formula, space group, theory, result
SiSe(100), #14, r2SCAN meta-GGA, E_surf 0.04 J/m2
BaBi3, Pm-3m, r2SCAN+rVV10, mass density 9.52 g/cc; formation energy ΔEcp relative to the most competing phases 47 meV atom⁻¹; cohesive energy Ec 3.03 eV per atom; electronic DOS g(EF) 0.51 per eV per atom
CuFeO3, #12, r2SCAN+U, compression modulus 78 GPa
beta-NaFeO2-type LiGaSe2, -, r2SCAN's bands fitted to HSE06's (with spin-orbit coupling), HSE06+SOC band gap of the bands used 3.08 eV